Computed values

Compound	Theory	Remark	Result
amorphous Si–B–O–N (26.9 at.% Si, 11.5 at.% B, 42.5 at.% O and 19.1 at.% N)	DFT (r2SCAN)	a learned potential made the glass	static k value 4.78
amorphous SbTeSe (atomic ratio Sb:Te:Se = 30:12:58)	r²SCAN+rVV10	a learned potential made the glass	density 5.244 g/cm^3; Young's modulus of elasticity 19.3 GPa; bond length (mean) 2.642 Å; formation energy per atom -0.113 eV per atom
amorphous GeTeSe (atomic ratio Ge:Te:Se = 30:19:51)	r²SCAN with HSE06's shift	a learned potential made the glass	refractive index at 1550 nm 2.782
amorphous Zr–La–Si–Hf–O (12.5 at.% Zr, 9.1 at.% La, 9.1 at.% Si, 4.2 at.% Hf and 65.2 at.% O)	DFT (r2SCAN)	a learned potential made the glass	static k value 18.4
amorphous Sn–Ga–In–O (14.8 at.% Sn, 14.1 at.% Ga, 8.1 at.% In and 63 at.% O)	r²SCAN with HSE06's shift	a learned potential made the glass	refractive index at 633 nm 2.025
amorphous As2TeSe2	DFT (r2SCAN)	a learned potential made the glass	static k value 15.4
amorphous Si–Zn–Ti–O (19.2 at.% Si, 14.9 at.% Zn, 4.2 at.% Ti and 61.7 at.% O)	r²SCAN+rVV10	a learned potential made the glass	density 3.437 g/cm^3; Young's modulus of elasticity 76.6 GPa; average cation coordination number 4.15; bond length (mean) 1.795 Å; formation energy per atom -2.58 eV per atom
amorphous GeSbSe (atomic ratio Ge:Sb:Se = 10:23:67)	DFT (r2SCAN)	a learned potential made the glass	static k value 19.2
amorphous Al–Te–O (18.2 at.% Al, 18.2 at.% Te and 63.6 at.% O)	r²SCAN+rVV10	a learned potential made the glass	density 4.529 g/cm^3; Young's modulus of elasticity 67.5 GPa; average cation coordination number 4.12; bond length (mean) 1.852 Å; formation energy per atom -2.06 eV per atom
amorphous GeTeSeS (atomic ratio Ge:Te:Se:S = 46:13:19:22)	r²SCAN with HSE06's shift	a learned potential made the glass	refractive index at 1550 nm 3.499
amorphous Si85B15 oxynitride with 85% N	DFT (r2SCAN)	a learned potential made the glass	static k value 7.75
amorphous Hf92Si8 oxynitride with 12% N	DFT (r2SCAN)	a learned potential made the glass	static k value 19.3
amorphous Ge79Zn11Ba10 oxide	r²SCAN+rVV10	a learned potential made the glass	density 4.329 g/cm^3; Young's modulus of elasticity 54.6 GPa; average cation coordination number 4.61; bond length (mean) 1.982 Å; formation energy per atom -1.85 eV per atom
amorphous Hf–La–W–O (18.5 at.% Hf, 7.5 at.% La, 6.5 at.% W and 67.6 at.% O)	r²SCAN+rVV10	a learned potential made the glass	density 7.843 g/cm^3; Young's modulus of elasticity 97.5 GPa; average cation coordination number 6.32; bond length (mean) 2.171 Å; formation energy per atom -3.39 eV per atom
amorphous Si–Al–O–N (34.9 at.% Si, 4.8 at.% Al, 27.2 at.% O and 33.2 at.% N)	r²SCAN+rVV10	a learned potential made the glass	density 2.807 g/cm^3; Young's modulus of elasticity 170 GPa; average cation coordination number 4.02; bond length (mean) 1.716 Å; formation energy per atom -1.85 eV per atom
amorphous Si–Mg–Al–Ti–O (19.1 at.% Si, 8.6 at.% Mg, 7.9 at.% Al, 1.9 at.% Ti and 62.5 at.% O)	r²SCAN+rVV10	a learned potential made the glass	density 2.662 g/cm^3; Young's modulus of elasticity 83.8 GPa; average cation coordination number 4.28; bond length (mean) 1.782 Å; formation energy per atom -3.02 eV per atom
amorphous Sn–Zn–Hf–O (14.2 at.% Sn, 12.4 at.% Zn, 10.9 at.% Hf and 62.5 at.% O)	DFT (r2SCAN)	a learned potential made the glass	static k value 15.8
amorphous Hf56La24Sr20 oxide	DFT (r2SCAN)	a learned potential made the glass	static k value 19.0
amorphous Hf–Al–Y–O (18.5 at.% Hf, 11.3 at.% Al, 6.5 at.% Y and 63.7 at.% O)	r²SCAN+rVV10	a learned potential made the glass	density 7.146 g/cm^3; Young's modulus of elasticity 144 GPa; average cation coordination number 5.89; bond length (mean) 2.074 Å; formation energy per atom -3.62 eV per atom
amorphous GeSiSbS (atomic ratio Ge:Si:Sb:S = 10:7:10:73)	hybrid DFT (HSE06)	a learned potential made the glass	calculated band gap excluding tail states 2.89 eV
amorphous GeSiTe (atomic ratio Ge:Si:Te = 12:30:58)	r²SCAN with HSE06's shift	a learned potential made the glass	refractive index at 1550 nm 3.206
amorphous GeSbTeS (atomic ratio Ge:Sb:Te:S = 36:17:32:15)	DFT (r2SCAN)	a learned potential made the glass	static k value 36.5
amorphous SiB0.053 (mass density 2.241 g cm⁻³)	r²SCAN+rVV10	a learned potential made the glass	Young's modulus of elasticity 115 GPa; bond length (mean) 2.338 Å; formation energy per atom 0.288 eV per atom; pressure -1.6 GPa
amorphous GeSe (atomic ratio Ge:Se = 24:76)	DFT (r2SCAN)	a learned potential made the glass	static k value 7.47